DFT results

## Pm-3m Ti3AlC(100) on R-3m Bi2Se3(0001)
r²SCAN+rVV10 with HSE06 band edges results
remark: this method failed a lab check: a barrier's change between two metals on one substrate
hole barrier height: 0.598 eV

## HfW/a-Al₂O₃ gate stack
r²SCAN with HSE06 band edges results
remark: a learned potential made the glass; doubtful
hole barrier height: 4.58 eV